orthorhombic TiZnO₂Cl₂ (Pmm2), two-dimensional structure, 2-layer
functional: LDA+U
remark: doubtful
electron affinity: 5.0 eV